DFT results

Task: estimate the r2SCAN meta-GGA result for an O atom (bonded to 1 In, 1 Ga and 1 Zn; 2.90 Å from the defect) at an O vacancy holding two H (charge +2; as one H on metal and a hydroxyl; the missing O was bonded to 2 In and 2 Zn; nearest metals In at 2.0 Å, In at 2.2 Å, Zn at 2.2 Å, Zn at 2.3 Å and Ga at 3.4 Å) in low-density non-crystalline InGaZnO₄ (mass density 5.24 g/cm³) (remark: such values missed their lab check; a learned potential made the glass).
Answer: ¹⁷O quadrupole coupling constant (C_Q) 5.59 MHz and quadrupolar asymmetry 0.32